Simulation summary

r2SCAN-L predicts that Sc8Ru2ZnCu (I4/mmm, no. 139) (remark: doubtful: it includes the strain energy of another functional's geometry) has a ΔH_mix relative to Sc4RuZn (P4/mmm) and Sc4RuCu (P4/mmm) of 5.648 meV per atom.